Simulation summary

Compound, Symmetry, Theory, Result
Ni2CaO4, "P2/c, monoclinic", r2SCAN+U, root-mean-square displacement of Ca along one axis at 0 K 0.047 Å; root-mean-square displacement of Ni along one axis at 0 K 0.035 Å; root-mean-square displacement of O along one axis at 0 K 0.054 Å
V3Si2O8, "Pc, monoclinic", r2SCAN+U, root-mean-square displacement of V along one axis at 0 K 0.038 Å; root-mean-square displacement of Si along one axis at 0 K 0.039 Å; root-mean-square displacement of O along one axis at 0 K 0.051 Å
Al3Te3I, "Pnma, orthorhombic", r2SCAN+rVV10, root-mean-square displacement of Al along one axis at 0 K 0.057 Å; root-mean-square displacement of Te along one axis at 0 K 0.043 Å; root-mean-square displacement of I along one axis at 0 K 0.050 Å
In2MgO4, "Imma, orthorhombic", DFT (r2SCAN), root-mean-square displacement of Mg along one axis at 0 K 0.050 Å; root-mean-square displacement of In along one axis at 0 K 0.033 Å; root-mean-square displacement of O along one axis at 0 K 0.054 Å
BiSbS3, "Pnma, orthorhombic", r2SCAN+rVV10, root-mean-square displacement of Bi along one axis at 0 K 0.038 Å; root-mean-square displacement of Sb along one axis at 0 K 0.044 Å; root-mean-square displacement of S along one axis at 0 K 0.055 Å
FeKH4P4O14, "P-1, triclinic", r2SCAN+U+rVV10, root-mean-square displacement of K along one axis at 0 K 0.064 Å; root-mean-square displacement of Fe along one axis at 0 K 0.041 Å; root-mean-square displacement of H along one axis at 0 K 0.126 Å; root-mean-square displacement of P along one axis at 0 K 0.043 Å; root-mean-square displacement of O along one axis at 0 K 0.062 Å
AgSr3SbO6, "R-3c, rhombohedral", DFT (r2SCAN), root-mean-square displacement of Ag along one axis at 0 K 0.048 Å; root-mean-square displacement of Sr along one axis at 0 K 0.040 Å; root-mean-square displacement of Sb along one axis at 0 K 0.030 Å; root-mean-square displacement of O along one axis at 0 K 0.059 Å
HoNaCs2Cl6, "Fm-3m, cubic", r2SCAN+rVV10, root-mean-square displacement of Cs along one axis at 0 K 0.053 Å; root-mean-square displacement of Na along one axis at 0 K 0.067 Å; root-mean-square displacement of Ho along one axis at 0 K 0.037 Å; root-mean-square displacement of Cl along one axis at 0 K 0.071 Å